- Nd2CoPtO6 [P21/c, no. 14], temperature: 600 K: r2SCAN+U wavenumber below which vibrational modes carry 50% of the heat current 59 cm⁻¹, wavenumber below which vibrational modes carry 90% of the heat current 160 cm⁻¹
- GaSbO3 [R-3, no. 148], temperature: 300 K: r2SCAN+rVV10 lattice thermal conductivity (kL) 21 W/mK, lattice thermal conductivity κl in the absence of isotopic disorder 22 W/mK, polycrystalline lattice thermal conductivity (100 nm grain size) 7.9 W/mK, lattice thermal diffusivity (D_lat) 9.9 mm²/s, CV/V 2.17 MJ/(m³ K), anharmonic linewidth/frequency (heat-capacity-weighted, %) 1.3